First-principles data

With HSE06 hybrid DFT, we obtain for a threefold-coordinated Ge atom with one dangling bond and three Ge neighbours, near the interface between GeO$_2$ and Ge(001) (0.9 Å into the Ge from interface 1, total charge 0, reaction: Ge-Cl + H2O → Ge-OH + HCl) (remark: one path at one site in one model; the products have a lower arrangement; not checked against measurements) an E$_{FS}$ relative to isolated neutral passivated site + H$_2$O(g) of 0.79 eV.